{"formula": "ZrVGe(101) surface", "sg": "I4/mmm", "case": "terminated by a half-occupied layer of V, with Zr beneath", "xc": "r2SCAN", "outer atoms move out from slab middle (V) [Å]": -0.09}
{"formula": "lead zirconate titanate 50/50(010) surface", "sg": "Cm", "case": "terminated by a half-occupied layer of O, with Pb2ZrTiO2 beneath", "xc": "r2SCAN", "outer atoms move out from slab middle (O) [Å]": -0.48}
{"formula": "SrZn2As2(10-12) surface", "sg": "P-3m1", "case": "terminated by a half-occupied layer of Sr, with Zn beneath", "xc": "r2SCAN", "outer atoms move out from slab middle (Sr) [Å]": -0.11}
{"formula": "Pt5Ga3(221) surface", "sg": "Cmmm", "case": "PtGa-terminated, with Pt3Ga beneath", "xc": "r2SCAN", "outer atoms move out from slab middle (Ga) [Å]": -0.01, "outer atoms move out from slab middle (Pt) [Å]": -0.20}
{"formula": "BaSeF", "sg": "C2/m", "case": "(110) surface, ending in Ba over F", "xc": "r2SCAN+rVV10", "outer atoms move out from slab middle (Ba) [Å]": -0.23}
{"formula": "monoclinic WO3", "sg": "P21/c", "case": "(10-2) surface, ending in W over O", "xc": "r2SCAN", "outer atoms move out from slab middle (W) [Å]": -1.01}
{"formula": "Sr2ScAlSe5(100) surface", "sg": "Cmc21", "case": "Sr2ScAlSe5-terminated, with Sr2ScAlSe5 beneath", "xc": "r2SCAN+rVV10", "outer atoms move out from slab middle (Sc) [Å]": -0.52, "outer atoms move out from slab middle (Sr) [Å]": -0.18, "outer atoms move out from slab middle (Al) [Å]": -0.38}
{"formula": "TaV4B6(131) surface", "sg": "Cmmm", "case": "B-terminated, with VB2 beneath", "xc": "r2SCAN", "outer atoms move out from slab middle (B) [Å]": -0.04}
{"formula": "Cs3Yb(SO4)3(010) surface", "sg": "Cc", "case": "terminated by Cs (out of CsO), with O (out of CsO) and Cs beneath", "xc": "r2SCAN", "outer atoms move out from slab middle (Cs) [Å]": -0.25}
{"formula": "molybdenum(III) fluoride(10-14) surface", "sg": "R-3c", "case": "F-terminated, with MoF beneath", "xc": "r2SCAN+U", "outer atoms move out from slab middle (F) [Å]": 0.21}
{"formula": "BaZnAsF(101) surface", "sg": "P4/nmm", "case": "As-terminated, with ZnF beneath", "xc": "r2SCAN", "outer atoms move out from slab middle (As) [Å]": -0.07}
{"formula": "Mg2MnTe3", "sg": "Cc", "case": "(010) surface, ending in MgMnTe2 over Mg2Te2", "xc": "r2SCAN+rVV10", "outer atoms move out from slab middle (Te) [Å]": 0.19, "outer atoms move out from slab middle (Mg) [Å]": -0.50, "outer atoms move out from slab middle (Mn) [Å]": -0.55}
{"formula": "Heusler Pd2MnGe", "sg": "Fm-3m", "case": "(111) surface, ending in half a plane of Ge over Pd", "xc": "r2SCAN", "outer atoms move out from slab middle (Ge) [Å]": -0.23}
{"formula": "rhombohedral boron monosulfide(0001) surface", "case": "S-terminated, with B beneath", "xc": "r2SCAN+rVV10", "outer atoms move out from slab middle (S) [Å]": 0.00}
{"formula": "BaB2O4", "sg": "R-3c", "case": "(0001) surface, ending in Ba over B3O6", "xc": "r2SCAN", "outer atoms move out from slab middle (Ba) [Å]": -0.85}
{"formula": "double perovskite LiLa2SbO6(10-1) surface", "case": "O-terminated, with O and O beneath", "xc": "r2SCAN", "outer atoms move out from slab middle (O) [Å]": -0.20}
{"formula": "DyCuAs2(102) surface", "sg": "P4/nmm", "case": "CuAs-terminated, with Dy beneath", "xc": "r2SCAN", "outer atoms move out from slab middle (Cu) [Å]": -0.35, "outer atoms move out from slab middle (As) [Å]": 0.01}
{"formula": "cotunnite-type SrH2", "sg": "Pnma", "case": "(100) surface, ending in H over H and Sr", "xc": "r2SCAN", "outer atoms move out from slab middle (H) [Å]": -0.33}
{"formula": "RbHgSbSe3(010) surface", "sg": "P21/c", "case": "terminated by a half-occupied layer of Sb, with 2 Se beneath", "xc": "r2SCAN+rVV10", "outer atoms move out from slab middle (Sb) [Å]": -0.59}
{"formula": "ZnSbAsO6", "sg": "P-31c", "case": "(0001) surface, ending in half a plane of Zn over 3 O", "xc": "r2SCAN", "outer atoms move out from slab middle (Zn) [Å]": -0.91}
{"formula": "YIrO4(100) surface", "sg": "P21/c", "case": "O-terminated, with Y, O and IrO beneath", "xc": "r2SCAN", "outer atoms move out from slab middle (O) [Å]": -0.04}
{"formula": "LaNiSb(10-12) surface", "sg": "P63/mmc", "case": "NiSb-terminated, with 2 La beneath", "xc": "r2SCAN", "outer atoms move out from slab middle (Ni) [Å]": -1.16, "outer atoms move out from slab middle (Sb) [Å]": -0.04}
{"formula": "FeIn3Ti2O10(100) surface", "sg": "P21", "case": "O-terminated, with O and 2 O beneath", "xc": "r2SCAN+U", "outer atoms move out from slab middle (O) [Å]": 0.06}
{"formula": "C2H10F10N2Np2(10-1) surface", "sg": "C2/c", "case": "terminated by F (out of H2F), with F, 2 H (out of H2F) and F beneath", "xc": "r2SCAN+rVV10", "outer atoms move out from slab middle (F) [Å]": -0.40}
{"formula": "BaCu2O3(111) surface", "sg": "Cmmm", "case": "O-terminated, with Cu beneath", "xc": "r2SCAN", "outer atoms move out from slab middle (O) [Å]": -0.38}
{"formula": "Nd3MnAlS7", "sg": "P63", "case": "(11-20) surface, ending in Nd over NdS2", "xc": "r2SCAN", "outer atoms move out from slab middle (Nd) [Å]": -0.43}
{"formula": "Bi2Si3O9(10-11) surface", "sg": "P63/m", "case": "SiO-terminated, with O beneath", "xc": "r2SCAN", "outer atoms move out from slab middle (Si) [Å]": -1.21, "outer atoms move out from slab middle (O) [Å]": 0.12}
{"formula": "TiVF6(110) surface", "sg": "Fm-3m", "case": "terminated by 2 F, with TiVF2 beneath", "xc": "r2SCAN+U", "outer atoms move out from slab middle (F) [Å]": -0.03}
{"formula": "Pd5ZnSe(100) surface", "sg": "P4/mmm", "case": "terminated by a half-occupied layer of Pd2Zn, with Pd3Se beneath", "xc": "r2SCAN", "outer atoms move out from slab middle (Pd) [Å]": -0.11, "outer atoms move out from slab middle (Zn) [Å]": -0.30}
{"formula": "Ca2NBr", "sg": "R-3m", "case": "(10-14) surface, ending in Ca over NBr", "xc": "r2SCAN", "outer atoms move out from slab middle (Ca) [Å]": -0.13}
{"formula": "potassium ozonide(211) surface", "sg": "I4/mcm", "case": "O-terminated, with 2 K beneath", "xc": "r2SCAN", "outer atoms move out from slab middle (O) [Å]": 0.08}
{"formula": "Nb2PdSe2S4(40-1) surface", "sg": "C2/m", "case": "Se-terminated, with S, Nb, S and Pd beneath", "xc": "r2SCAN+rVV10", "outer atoms move out from slab middle (Se) [Å]": -0.92}